Calculated properties

hybrid DFT (HSE06) gives a Ni-on-Ge substitution (Ni_Ge) in argutite (GeO2) (remark: this method missed its lab check) a highest stable charge of 0.00 e and a lowest stable charge of -2 e. DD-RSH-CAM gives a Na-on-Ti substitution (Na_Ti) in tetragonal perovskite BaTiO3 (remark: the perfect host is probably unstable at 0 K) a highest stable charge of 1 e and a lowest stable charge of -3 e. r2SCAN+rVV10 with HSE06 band edges gives a Sn-on-S substitution (Sn_S) in stibnite Sb2S3 (on the 4c site with 3 Sb neighbours at a mean 2.75 Å) (remark: a charge may not be stable; a further charge may be stable) a highest stable charge of 6 e. DD-RSH-CAM gives an interstitial P atom (P_i) in cubic La2O3 (remark: a lower state may be missing; this method missed its lab check) a highest stable charge of 5 e and a lowest stable charge of -3 e.